Calculated properties

Calculations on a surface Ga atom (bonded to 3 O, and to Cl of the adsorbate; 1.1 Å below the adsorbate-free surface's top heavy atom) beside reacted SiHCl3 (split into Cl2HSi (on O and Zn) and Cl (on Ga)) on bare a-InGaZnO4 (0.86 nm⁻² coverage) with r2SCAN ΔSCF on r2SCAN+rVV10 geometries (remark: its lab check passed, but had no case like this; one small patch, and a learned potential made the glass; its calibration, in a metal, may not carry over; other products may be lower) yield a binding energy Eb of the gallium 2p3/2 level with respect to the vacuum level of the surface without adsorbates (calibrated to one measured line) of 1123.71 eV.

Calculations on a surface Ga atom (bonded to 3 N, and to C of the adsorbate; 0.2 Å above the adsorbate-free surface's top heavy atom) beside reacted SiMe3Cl (split into C2H6ClSi (on Ga and N) and CH3 (on Ga)) on bare GaN (10-10) substrate (1.01 nm⁻² coverage) with r2SCAN ΔSCF on r2SCAN+rVV10 geometries (remark: its lab check passed, but had no case like this; its calibration, in a metal, may not carry over; other products may be lower) yield a binding energy Eb of the gallium 2p3/2 level with respect to the vacuum level of the surface without adsorbates (calibrated to one measured line) of 1121.95 eV.

With HSE06 ΔSCF on r2SCAN+rVV10 geometries, we obtain for a surface Ga atom (bonded to 3 O; 0.4 Å below the surface's top heavy atom; one of 4 alike) of β-Ga2O3 (010) surface without adsorbates (remark: its lab check passed, but had no case like this; the surface is metastable, as it has a lower form; its calibration, in a metal, may not carry over) an EB(Ga 2p3/2) (E_vac = 0, calibrated to one experimental line) of 1123.72 eV.